{"compound": "SrSi9(0001) surface", "space_group": "R-3m", "system": "another cut of the same face", "method": "r2SCAN", "γ_surf [J/m^2]": 1.29}